First-principles data

crystal & space group & system & functional & remark & log10 of the equilibrium concentration of dissolved B in atoms per host atom at 100 °C & log10 of the equilibrium concentration of dissolved B in atoms per host atom at 400 °C & log10 of the equilibrium concentration of dissolved B in atoms per host atom at 800 °C \\
\hline
tantalum disilicide & No. 180 & boron at an interstitial site (Bᵢ), B₂H₆ and H₂ partial pressures of 1 bar each, compound formation neglected & RPBE on rescaled r2SCAN geometries & not checked against measurements & -16.3 & -7.0 & -2.6 \\